With SCAN, we obtain for HfSiC2 (R3m) an average volume per atom of 13.0 Å3/atom.
Calculations on silver subfluoride (Ag2F) (P-3m1) with r²SCAN yield a ρλ product along [001] of 100.7 10⁻¹⁶ Ω m².